1. Ni diffusion along the coincidence interface of Cu(111) with β-Si3N4(0001), matched at 9:1 surface cells, rotated by 0°, Si3N4 strained by -0.3% and -0.3%: RPBE (remark: the same calculation in r2SCAN missed its lab check; an idealized interface) segregation energy from the Cu lattice interior, most stable bulk site as reference (negative = stable segregation) -0.20 eV
2. C diffusion along the coincidence interface of Cu(111) with Si-terminated 3C-SiC(111), matched at 13:9 surface cells, rotated by 13.9°, SiC strained by -1.4% and -1.4%: r2SCAN meta-GGA (remark: this method missed its lab check; an idealized interface) segregation energy from the Cu lattice interior, most stable bulk site as reference (negative = stable segregation) -0.48 eV